Calculated properties

InGaZnO4 (amorphous, 6.9 surface OH per nm²), F atom (in F4Mo; bonded to Mo, and to Ga of the surface) of the adsorbed product of the step O-H* + O-MoF5* → (O)2MoF4* + HF (earlier: MoF6 binds at O-H and loses F as HF), coverage 0.86 per nm²
functional: r2SCAN+rVV10
remark: one small patch, and a learned potential made the glass; the surface is metastable, as it has a lower form; the product may have lower forms
bond length F-Mo: 2.15 Å
bond length F-Ga (to the surface): 1.89 Å
height above the adsorbate-free surface's top heavy atom: 0.6 Å